Simulation summary

1. GaInO$_{4}$Zn [P2/m], N on the O site complexed with N on the O site (N$_{O}$–N$_{O}$), C1-symmetry configuration with q = +2, row-wise Ga–Zn order: RPBE at r2SCAN's lattice (remark: the ground state's spin is unsure) length of the defect's N-N bond 1.301 angstrom